| Formula | Space group | System | Functional | Remark | Result |
|---|---|---|---|---|---|
| Co (cobalt) | P63/mmc | cleavage through a sheet of Pd on Co sites in the (0001) plane, 4.78 Pd per nm² or 1 per 4 primitive cells of the plane, neutral cell, cut between atomic planes 1.98 Å apart | RPBE on rescaled PBEsol geometries | not checked against measurements | change in rigid work of separation per Pd atom relative to the pure crystal -0.49 eV; peak tensile stress in unrelaxed cleavage, approximated by the stress at PBEsol's peak-stress opening 26.9 GPa; relative change in peak traction with respect to the pure crystal, estimated at the PBEsol peak opening -7.1 % |
| polar orthorhombic (Pca21) ZrO2 with Sc on 6.25% of the cation sites and compensating vacancies on 1.56% of the O sites | - | stress-free, one quasi-random Zr30Sc2O63 cell, single domain, axis 1 the long one and 3 along the polarization as counted from fluorite | LDA | not checked against measurements | elastic constant C11 386 GPa; elastic constant C22 386 GPa; elastic constant C33 379 GPa; elastic constant C23 134 GPa; elastic constant C13 129 GPa; elastic constant C12 163 GPa |